formula & space group & method & EFG V$_{zz}$ (K) [×10²¹ V/m²] & asymmetry parameter of the electric field gradient at K & magnitude of e²qQ/h at the K site [MHz] & frequency of the uppermost K NQR line [MHz] & EFG V$_{zz}$ (H) [×10²¹ V/m²] & asymmetry parameter of the electric field gradient at H \\
\hline
K4H2S & I41/amd & r2SCAN+rVV10 & -1.76 & 0.73 & 2.56 & 1.39 & -0.051 & 0.47 \\